Simulation summary

| crystal | symmetry | case | method | remark | result |
|---|---|---|---|---|---|
| IrO₂ (iridium oxide) | P-3m1 | - | r2SCAN | the magnetic order is undecided | net moment 0.14 μB per atom |
| VWCr2 | Cmmm | - | r2SCAN | - | largest atomic moment 1.86 μB; magnetisation 0.00 T; size of the spin polarisation at Fermi level 0.00 %; lead of parallel spins over the best other order -60 meV per magnetic atom |
| MoCoPt2 | P63/mmc | - | r2SCAN | - | density 15.00 g/cm³; energy above competing phases 285 meV/atom; cohesive energy 5.43 eV/atom; states at Fermi level 0.55 per eV per atom |
| La₄FeCo₂NiSi₄ | P-42m | - | r2SCAN | - | density 6.17 g/cm³; energy above competing phases 30 meV/atom; cohesive energy 5.06 eV/atom; states at Fermi level 0.30 per eV per atom |
| Ta3Nb2Ir15 | R-3m | - | r2SCAN | - | density 20.25 g/cm³; energy above competing phases 4 meV/atom; cohesive energy 7.90 eV/atom; states at Fermi level 0.29 per eV per atom |
| MoSe3 | P-62m | - | r²SCAN+rVV10 | - | density 5.42 g/cm³; energy above competing phases 268 meV/atom; cohesive energy 3.82 eV/atom; states at Fermi level 0.36 per eV per atom |
| CdGa₂O₂ | P-3m1 | - | r2SCAN | - | density 6.04 g/cm³; energy above competing phases 284 meV/atom; cohesive energy 3.62 eV/atom; states at Fermi level 0.21 per eV per atom |
| FeSi₂P₄ | Pnnm | - | r²SCAN+rVV10 | - | density 3.56 g/cm³; cohesive energy 4.39 eV/atom |
| HfZn₃ | Fm-3m | - | r2SCAN | - | volume 15.7 Å³ per atom |
| Fe₉Ga₇ | Cmmm | double counting: fixed, kelvin: 600 | r²SCAN+DMFT at 600 K with a fixed double counting | - | magnetic ions' share of the states at the poorer edge of the gap by DMFT, taken as 0 if there is no gap or a wide band sets it 0.00 % |
| Y₂Mn₂Ni | Cmce | - | r2SCAN | - | density 5.56 g/cm³; energy above competing phases 114 meV/atom; cohesive energy 3.96 eV/atom; states at Fermi level 0.83 per eV per atom |
| Ni₂PdF₆ | P4₂/mnm | - | HSE06 | - | computed least direct gap 3.95 eV; density 5.11 g/cm³; energy above competing phases 12 meV/atom |
| Mn₂PdBi₂ | P2/m | - | r²SCAN+rVV10 | - | volume 22.5 Å³ per atom |
| NaPb₂O₄ | R-3m | - | r2SCAN | - | density 7.26 g/cm³; energy above competing phases 51 meV/atom; cohesive energy 3.77 eV/atom |
| SnMoO₅ | Cc | - | r²SCAN+rVV10 | - | net moment 0.00 μB per atom |
| Sc₄ZrN₂ | R-3m | - | r2SCAN | the magnetic order is undecided | largest atomic moment 0.53 μB; magnetisation 0.14 T; size of the spin polarisation at Fermi level 8 %; lead of parallel spins over the best other order 0.0 meV per magnetic atom |